Boltzmann equation in r2SCAN predicts that Mn5 O8 (C2/m) has a proportion of κ_L due to wave-like phonon tunnelling at 300 K (Boltzmann equation, r2SCAN) of 2.82 % and a mean phonon Γ/ω at 300 K (r2SCAN BTE) of 1.15 %.

hybrid DFT (HSE06) predicts that Mg4ZnS5 (R3m) (temperature: 300) has a HSE06 κ_ph(300 K) along the crystallographic c axis from the Peierls–Boltzmann equation of 10.37 W m⁻¹ K⁻¹.

r2SCAN+rVV10 gives Cu13Si2 (P-1) a formation energy per atom of 0.0 eV/atom.

r2SCAN+rVV10 gives the (110) surface of indium sulphide (I4_1md) a surface energy γ of 0.5 J/m^2.

r2SCAN, harmonic gives B1 Ca1 O4 Sc1 (Pnma) a frequency of the lowest-lying optic mode at the Brillouin-zone centre (r²SCAN, imaginary taken as negative) of 85 cm⁻¹, a max. phonon frequency at q = 0 (r2SCAN, without NAC) of 1363 cm⁻¹, a lowest phonon frequency at cell-doubling wave vectors from r2SCAN (negative values denote imaginary modes) of 52 cm⁻¹, a phonon ω_min (r2SCAN, negative if imaginary, else 0) of 0 cm⁻¹, a highest r2SCAN phonon frequency of 1373 cm⁻¹ and an average phonon frequency (r2SCAN) of 469 cm⁻¹.

DFT (r2SCAN) gives O8 Sn1 Zr3 (P1) a magnetic moment per atom of 0.0 Bohr magnetons per atom.

HSE06, on the structure from r2SCAN+U predicts that Fe2 O6 W1 (P4_2/mnm) has a high-frequency dielectric constant of 6.09.

HSE06 with spin-orbit coupling where it matters, over all directions predicts that ilmenite-type MgSnO3 (R-3) has an average electron effective mass of 0.33 m_e.